Compound  Space group  System  Functional  Result
L11 CoPt  R-3m  Zn substituting for Co, 12.5% Zn  WC  density of states within about 0.4 eV of the Fermi energy 1.114 states/eV per atom; spin polarization near the Fermi level -58.53 %; total magnetic moment per cell 13.99 Bohr magnetons; largest local magnetic moment (spin contribution) 1.870 Bohr magnetons
Si2CGe  P3m1, trigonal  boron incorporated on the carbon sublattice (B_C) (site 1 of 2), sublattice concentration 1/8  GFN1-xTB (tight binding)  density of states within about 0.4 eV of the Fermi energy 0.094 states/eV per atom
Zn3Si2GeS9  -  sheet  PBE+D3(BJ)  density of states within about 0.4 eV of the Fermi energy 0.215 states/eV per atom
La2Mn3Ir3Ge4 (lanthanum manganese iridium germanide)  P2/m, monoclinic  indium incorporated on the germanium sublattice (In_Ge), 25% In substitution  r2SCAN  density of states within about 0.4 eV of the Fermi energy 0.534 states/eV per atom; spin polarization near the Fermi level -15.02 %; total magnetic moment per cell 9.278 Bohr magnetons; largest local magnetic moment (spin contribution) 3.466 Bohr magnetons